## WPt9Ga2 (space group P4/mmm)
r²SCAN results
number of electrons in occupied 5d states per W atom: 4.7
barycentre of the filled part of the W 5d band referenced to the Fermi energy: -4.27 eV
number of electrons in occupied 5d states per Pt atom: 8.9
barycentre of the filled part of the Pt 5d band referenced to the Fermi energy: -3.86 eV
number of electrons in occupied 4s states per Ga atom: 1.3
barycentre of the filled part of the Ga 4s band referenced to the Fermi energy: -7.24 eV

## CaIn2SnBr6 (space group R3)
r2SCAN+rVV10 results
number of electrons in occupied 5s states per In atom: 2.0
band center ε_5s − E_VBM of occupied In states: -2.25 eV
number of electrons in occupied 5p states per In atom: 0.8
number of electrons in occupied 5s states per Sn atom: 2.0
band center ε_5s − E_VBM of occupied Sn states: -4.95 eV
number of electrons in occupied 5p states per Sn atom: 1.4

## BaPdPt2Si2 (space group P-3m1)
r²SCAN results
number of electrons in occupied 5p states per Ba atom: 6.0
barycentre of the filled part of the Ba 5p band referenced to the Fermi energy: -13.57 eV
number of electrons in occupied 4d states per Pd atom: 9.3
barycentre of the filled part of the Pd 4d band referenced to the Fermi energy: -3.45 eV
number of electrons in occupied 5d states per Pt atom: 9.0
barycentre of the filled part of the Pt 5d band referenced to the Fermi energy: -4.05 eV

## GdWO4Cl (space group C2/m)
r²SCAN results
number of electrons in occupied 2p states per O atom: 4.8
band center ε_2p − E_VBM of occupied O states: -2.89 eV
number of electrons in occupied 3p states per Cl atom: 5.5
band center ε_3p − E_VBM of occupied Cl states: -0.96 eV

## Ba2Mg2As2O (space group P63/mmc)
r2SCAN+rVV10 results
number of electrons in occupied 5p states per Ba atom: 5.9
band center ε_5p − E_VBM of occupied Ba states: -12.55 eV
number of electrons in occupied 4s states per As atom: 1.8
band center ε_4s − E_VBM of occupied As states: -9.29 eV
number of electrons in occupied 4p states per As atom: 4.9
band center ε_4p − E_VBM of occupied As states: -1.19 eV

## Mg4RhPtGe2 (space group P-6m2)
r²SCAN results
number of electrons in occupied 4d states per Rh atom: 8.7
barycentre of the filled part of the Rh 4d band referenced to the Fermi energy: -2.82 eV
number of electrons in occupied 5d states per Pt atom: 9.2
barycentre of the filled part of the Pt 5d band referenced to the Fermi energy: -4.34 eV
number of electrons in occupied 4s states per Ge atom: 1.6
barycentre of the filled part of the Ge 4s band referenced to the Fermi energy: -9.32 eV

## cubic barium titanate
r²SCAN results
number of electrons in occupied 5p states per Ba atom: 5.9
band center ε_5p − E_VBM of occupied Ba states: -9.98 eV
number of electrons in occupied 3d states per Ti atom: 2.0
band center ε_3d − E_VBM of occupied Ti states: -2.95 eV
number of electrons in occupied 2p states per O atom: 5.1
band center ε_2p − E_VBM of occupied O states: -1.99 eV

## Na2TlAsBr6 (space group R3)
r2SCAN+rVV10 results
number of electrons in occupied 4p states per Br atom: 5.4
band center ε_4p − E_VBM of occupied Br states: -2.10 eV

## BaSrAgAu (space group Amm2)
r²SCAN results
number of electrons in occupied 5p states per Ba atom: 6.0
barycentre of the filled part of the Ba 5p band referenced to the Fermi energy: -14.27 eV
number of electrons in occupied 4d states per Ag atom: 9.9
barycentre of the filled part of the Ag 4d band referenced to the Fermi energy: -5.13 eV
number of electrons in occupied 5d states per Au atom: 9.9
barycentre of the filled part of the Au 5d band referenced to the Fermi energy: -4.54 eV

## Sc3In7 (space group C2/m)
r²SCAN results
number of electrons in occupied 3d states per Sc atom: 2.0
barycentre of the filled part of the Sc 3d band referenced to the Fermi energy: -1.50 eV
number of electrons in occupied 5s states per In atom: 1.1
barycentre of the filled part of the In 5s band referenced to the Fermi energy: -5.56 eV
number of electrons in occupied 5p states per In atom: 2.1
barycentre of the filled part of the In 5p band referenced to the Fermi energy: -3.17 eV

## RbHg2InBr8 (space group P-1)
r2SCAN+rVV10 results
number of electrons in occupied 5p states per In atom: 1.5
number of electrons in occupied 4p states per Br atom: 5.5
band center ε_4p − E_VBM of occupied Br states: -1.54 eV

## K3La2ScSe6 (space group C2/m)
r2SCAN+rVV10 results
number of electrons in occupied 4p states per Se atom: 4.9
band center ε_4p − E_VBM of occupied Se states: -1.30 eV

## La2TiZnAs2O2 (space group P-4m2)
r²SCAN results
number of electrons in occupied 2p states per O atom: 4.7
barycentre of the filled part of the O 2p band referenced to the Fermi energy: -4.72 eV

## Hf3IrCu2 (space group P-3m1)
r²SCAN results
number of electrons in occupied 5d states per Hf atom: 3.1
barycentre of the filled part of the Hf 5d band referenced to the Fermi energy: -2.77 eV
number of electrons in occupied 5d states per Ir atom: 7.9
barycentre of the filled part of the Ir 5d band referenced to the Fermi energy: -3.75 eV
number of electrons in occupied 3d states per Cu atom: 9.6
barycentre of the filled part of the Cu 3d band referenced to the Fermi energy: -3.55 eV

## VNiAs2 (space group Pnma)
r²SCAN results
number of electrons in occupied 4p states per As atom: 3.6
barycentre of the filled part of the As 4p band referenced to the Fermi energy: -4.54 eV

## CuSc2(P2O7)2 (space group P21/c)
r2SCAN+U results
number of electrons in occupied 2p states per O atom: 5.0
band center ε_2p − E_VBM of occupied O states: -2.93 eV

## YScCu2 (space group Amm2)
r²SCAN results
number of electrons in occupied 4d states per Y atom: 2.3
barycentre of the filled part of the Y 4d band referenced to the Fermi energy: -2.00 eV
number of electrons in occupied 3d states per Sc atom: 1.8
barycentre of the filled part of the Sc 3d band referenced to the Fermi energy: -1.64 eV
number of electrons in occupied 3d states per Cu atom: 9.7
barycentre of the filled part of the Cu 3d band referenced to the Fermi energy: -3.48 eV

## AgBiF4 (space group I41/amd)
r²SCAN results
number of electrons in occupied 4d states per Ag atom: 10
band center ε_4d − E_VBM of occupied Ag states: -0.51 eV
number of electrons in occupied 6s states per Bi atom: 1.9
band center ε_6s − E_VBM of occupied Bi states: -8.54 eV
number of electrons in occupied 6p states per Bi atom: 1.0
band center ε_6p − E_VBM of occupied Bi states: -5.31 eV

## GdYb2VO6 (space group C2/m)
r2SCAN+U results
number of electrons in occupied 5d states per Gd atom: 1.3
barycentre of the filled part of the Gd 5d band referenced to the Fermi energy: -5.01 eV
number of electrons in occupied 4f states per Gd atom: 7.1
barycentre of the filled part of the Gd 4f band referenced to the Fermi energy: -4.10 eV
number of electrons in occupied 5d states per Yb atom: 1.0
barycentre of the filled part of the Yb 5d band referenced to the Fermi energy: -4.87 eV

## Nb2FeB2 (space group P4/mbm)
r²SCAN results
number of electrons in occupied 4d states per Nb atom: 4.2
barycentre of the filled part of the Nb 4d band referenced to the Fermi energy: -2.98 eV
number of electrons in occupied 3d states per Fe atom: 6.6
barycentre of the filled part of the Fe 3d band referenced to the Fermi energy: -2.42 eV
number of electrons in occupied 2p states per B atom: 2.6
barycentre of the filled part of the B 2p band referenced to the Fermi energy: -3.70 eV

## BaAg2Al5 (space group Immm)
r²SCAN results
number of electrons in occupied 5p states per Ba atom: 5.9
barycentre of the filled part of the Ba 5p band referenced to the Fermi energy: -13.54 eV
number of electrons in occupied 4d states per Ag atom: 9.7
barycentre of the filled part of the Ag 4d band referenced to the Fermi energy: -6.14 eV
number of electrons in occupied 3p states per Al atom: 2.4
barycentre of the filled part of the Al 3p band referenced to the Fermi energy: -3.34 eV

## La12Co6Al (space group Im-3)
r²SCAN results
number of electrons in occupied 5d states per La atom: 2.3
barycentre of the filled part of the La 5d band referenced to the Fermi energy: -1.47 eV
number of electrons in occupied 4f states per La atom: 0.2
barycentre of the filled part of the La 4f band referenced to the Fermi energy: -1.14 eV
number of electrons in occupied 3d states per Co atom: 7.9
barycentre of the filled part of the Co 3d band referenced to the Fermi energy: -1.70 eV

## YPd2Ga (space group R-3m)
r²SCAN results
number of electrons in occupied 4d states per Y atom: 1.9
barycentre of the filled part of the Y 4d band referenced to the Fermi energy: -2.66 eV
number of electrons in occupied 4d states per Pd atom: 9.3
barycentre of the filled part of the Pd 4d band referenced to the Fermi energy: -3.44 eV
number of electrons in occupied 4s states per Ga atom: 1.2
barycentre of the filled part of the Ga 4s band referenced to the Fermi energy: -6.91 eV

## Sb2XeF12 (space group P21)
r2SCAN+rVV10 results
number of electrons in occupied 2p states per F atom: 5.5
band center ε_2p − E_VBM of occupied F states: -2.26 eV

## Rb2GeCl2F4 (space group C2/m)
r²SCAN results
number of electrons in occupied 4p states per Rb atom: 6.0
band center ε_4p − E_VBM of occupied Rb states: -7.93 eV
number of electrons in occupied 4s states per Ge atom: 0.7
band center ε_4s − E_VBM of occupied Ge states: -7.22 eV
number of electrons in occupied 4p states per Ge atom: 0.8
band center ε_4p − E_VBM of occupied Ge states: -4.07 eV

## C8H28AgBiBr8N4 (space group P-1)
r2SCAN+rVV10 results
number of electrons in occupied 2p states per C atom: 2.9
band center ε_2p − E_VBM of occupied C states: -5.76 eV
number of electrons in occupied 2p states per N atom: 3.7
band center ε_2p − E_VBM of occupied N states: -8.83 eV
number of electrons in occupied 1s states per H atom: 0.6
band center ε_1s − E_VBM of occupied H states: -6.66 eV

## LaYPdSe3 (space group P21/m)
r²SCAN results
number of electrons in occupied 5d states per La atom: 1.8
number of electrons in occupied 4f states per La atom: 0.2
band center ε_4f − E_VBM of occupied La states: -2.05 eV
number of electrons in occupied 4d states per Y atom: 1.9
number of electrons in occupied 4d states per Pd atom: 9.3
band center ε_4d − E_VBM of occupied Pd states: -2.15 eV

## Cs2Bi2Ga2O7 (space group P-3m1)
r²SCAN results
number of electrons in occupied 5p states per Cs atom: 5.9
band center ε_5p − E_VBM of occupied Cs states: -6.14 eV
number of electrons in occupied 6s states per Bi atom: 1.5
band center ε_6s − E_VBM of occupied Bi states: -7.75 eV
number of electrons in occupied 6p states per Bi atom: 1.6
band center ε_6p − E_VBM of occupied Bi states: -2.35 eV

## BaMg4Ag4 (space group I4/m)
r²SCAN results
number of electrons in occupied 5p states per Ba atom: 6.0
barycentre of the filled part of the Ba 5p band referenced to the Fermi energy: -14.62 eV
number of electrons in occupied 4d states per Ag atom: 9.9
barycentre of the filled part of the Ag 4d band referenced to the Fermi energy: -5.09 eV

## C26H34Cl2N6O4 (space group P-1)
r2SCAN+rVV10 results
number of electrons in occupied 2p states per C atom: 2.8
band center ε_2p − E_VBM of occupied C states: -4.82 eV
number of electrons in occupied 1s states per H atom: 0.6
band center ε_1s − E_VBM of occupied H states: -6.04 eV
number of electrons in occupied 2p states per O atom: 5.0
band center ε_2p − E_VBM of occupied O states: -3.88 eV

## Pd8Ge2Se (space group C2/m)
r²SCAN results
number of electrons in occupied 4p states per Se atom: 4.3
barycentre of the filled part of the Se 4p band referenced to the Fermi energy: -5.26 eV

## Tl3Pu2TiTe6 (space group C2/m)
r2SCAN+rVV10 results
number of electrons in occupied 6s states per Tl atom: 1.9
band center ε_6s − E_VBM of occupied Tl states: -5.29 eV
number of electrons in occupied 6p states per Tl atom: 1.0
number of electrons in occupied 6d states per Pu atom: 2.1
number of electrons in occupied 5f states per Pu atom: 5.4
band center ε_5f − E_VBM of occupied Pu states: -1.10 eV